Simulation summary

We ran HSE06 on Zr_Ti (site 2 of 2) in Al4 C6 Ti3 [R-3m] (1 out of 12) and found that its D(E) averaged from about 0.4 eV below to about 0.4 eV above E_F is 0.108 states/eV per atom.
We ran optPBE-vdW on Br2 Te10 Ti15 [Cm] (near configuration) (remark: doubtful: it includes the strain energy of another functional's geometry) and found that its pairwise interaction energy ΔE_int (positive = repulsive) is 0.020 eV.